1. ScInSe2 (space group R-3m): r2SCANh+SOC cell volume per atom 26 Å3/atom
2. Sc2Mo2BC2 (space group P1): PBEsol DOS within ~0.4 eV of EF 0.477 states/eV per atom, frequency of the highest optical mode at Γ in the computed cell 712.4 1/cm, excess enthalpy over a mechanical mixture of C2/m Sc2Mo2C3 and C2/m Sc2Mo2B3 20.5 meV atom⁻¹
3. potassium rubidium uranium oxide (KRbU2O6) (space group Fm-3m): HSE06 effective mass of electrons 1.18 m_e
4. kesterite Cu2ZnGeS4 (space group I-4), Na substituting for Cu (site 1 of 2), 1 in 10: PBEsol substitution energy E_sub -0.7 eV
5. intermetallic PdNiSn4(010) slab (space group P21/c), film thickness 3.5 Å: PBEsol DOS within ~0.2 eV of EF 0.767 states/eV per atom
6. intermetallic CoAu5, (101)-oriented slab, ~11 Å slab cut parallel to {331} of the cubic parent structure, with Zn occupying the outermost Au sites: PBEsol E_vac − EF 4.6 eV
7. ordered Zr0.75Ti0.25N (space group Cmmm), neutral nitrogen monovacancy (next to 2 Ti and 4 Zr), 32-atom cell, μi = μi(pure element): PBEsol formation energy E_f 3.0 eV
8. Mg2InVO6 (space group R3), Hf substituting for V, 1 in 4: LDA calculated largest spacing between adjacent energy levels near the Fermi level 1.981 eV, calculated HOMO-LUMO gap 0.000 eV
9. intermetallic YPt2Al(11-20) slab (space group R-3m), film thickness 4.3 Å: r2SCAN+D3(BJ)+SOC surface formation energy 1.8 J m⁻²
10. strontium iridium tin antimonide (SrIr2SnSb) (space group P4/nmm), (100) slab, film thickness 8.8 Å: HSE06 (remark: doubtful: it includes the strain energy of another functional's geometry) surface formation energy 0.9 J m⁻²
11. Al2S3 (aluminum sulfide) (space group I41md), antimony incorporated on the sulfur sublattice (3-fold site), 1/24 substitution: r2SCAN+rVV10 total spin magnetic moment of the cell 1 Bohr magnetons, maximum site-projected spin moment 0.312 Bohr magnetons
12. K2LiBO3 (space group C2), Hg substituting for B, 1 in 4: LDA total spin magnetic moment of the cell 1 Bohr magnetons, maximum site-projected spin moment 0.415 Bohr magnetons
13. ordered In0.875Al0.125 (space group Fm-3m): r²SCAN (remark: doubtful) DOS within ~0.4 eV of EF 0.546 states/eV per atom
14. Ta4Pt2CoNiCu4Al4 (space group I-42m): SG4 DOS within ~0.4 eV of EF 0.425 states/eV per atom, excess enthalpy over a mechanical mixture of P-4m2 Ta2PtNiCu2Al2 and P-4m2 Ta2PtCoCu2Al2 -0.169 meV atom⁻¹
15. Au2Pd3Sn2 (space group C2/m), (001) surface, 13.1 Å film: r²SCAN average nearest-neighbour interatomic distance 2.721 Å, distance between the top and bottom atomic planes of the slab 11.47 Å, minimum distance between any two atoms 2.687 Å
16. Hf2Se, (0001) film, about 12 Å thick, with Zr for the outermost Hf: r²SCAN E_vac − EF 4.1 eV